Q: What does DFT (PBE) give for NaBaLuCl6 (No. 146)?
A: The volume is 33.2 Å³/atom.

Q: What does r2SCAN meta-GGA give for Sr3La6Co2N9 (No. 139)?
A: The density is 6.08 g/cm³, the energy above competing phases is 4 meV/atom, the cohesive energy is 5.25 eV/atom and the states at Fermi level is 0.12 per eV per atom.